InGaZnO4 (amorphous, low density, 4.75 g/cm³), In atom (bonded to 5 O; 3.66 Å from the defect) at an O vacancy holding one H (charge +1; as H on metal; the missing O was bonded to 2 In and 1 Ga; nearest metals Ga at 1.9 Å, In at 2.1 Å, In at 2.5 Å, Ga at 3.3 Å and In at 3.7 Å) by LAK on r2SCAN geometries (remark: such values missed their lab check, which had only other elements; a learned potential made the glass) -> ¹¹⁵In NMR quadrupolar coupling parameter C_Q 100 MHz